Simulation summary

Within rev-vdW-DF2, an additional CO on Mo(110) already covered with 8.9 CO/nm² (simulation cell of 1.12 nm² in the surface plane) is found to have a shortest bond from adsorbate C to surface Mo of 2.00 Å, a shortest bond from adsorbate O to surface Mo of 2.25 Å and a C-O bond length within the adsorbate of 1.24 Å.
Within rev-vdW-DF2, the CH₂NCH adsorbate on the mixed molybdenum/nitrogen termination of beta-Mo₂N(001) (remark: the program warned about an electronic state) is found to have a shortest bond from adsorbate C to surface Mo of 2.10 Å, a shortest bond from adsorbate N to surface Mo of 2.12 Å, a longest C-H bond length within the adsorbate of 1.11 Å and a C-N bond length within the adsorbate of 1.41 Å.